1. Zn2SSe (P3m1), -4.5% biaxial strain in the (0001) plane: Stillinger-Weber (force field) strain energy E_s 48.79 meV/atom, direction-averaged in-plane stress σ_ip (positive for tension) -9.900 GPa
2. NiW (P4/mmm), +1.2% shear deformation between [100] and [001]: SevenNet-l3i5 (machine-learned potential) strain energy E_s 0.893 meV/atom, tangential stress 1.802 GPa
3. W3MoS8 (P-6m2), uniaxial [1-100] strain of +1%: GFN1-xTB (tight binding) strain energy E_s 0.948 meV/atom, tension-positive uniaxial stress 1.757 GPa
4. Ge5Si9 (R3m), -0.5% biaxial strain parallel to (10-10): DFT-PBEsol strain energy E_s 0.662 meV/atom, direction-averaged in-plane stress σ_ip (positive for tension) -0.985 GPa
5. thortveitite-type Mn2P2O7, -1% biaxial strain parallel to (100): SevenNet-0 (machine-learned potential) strain energy E_s 1.298 meV/atom, direction-averaged in-plane stress σ_ip (positive for tension) -1.748 GPa
6. Li4Sr (P6_3/mmc), uniaxial [0001] strain of -1.2%: PET-OMat-S (machine-learned potential) strain energy E_s 0.224 meV/atom, tension-positive uniaxial stress -0.215 GPa
7. SiSn (C2/c), +1% biaxial strain in the (001) plane, other dimensions held: MACE-MPA-0 (machine-learned potential) strain energy E_s 2.133 meV/atom, direction-averaged in-plane stress σ_ip (positive for tension) 1.222 GPa
8. Pb4Te3Se (Pm-3m), uniaxial [110] strain of +2%: DFT (LDA) strain energy E_s 1.988 meV/atom, tension-positive uniaxial stress 1.086 GPa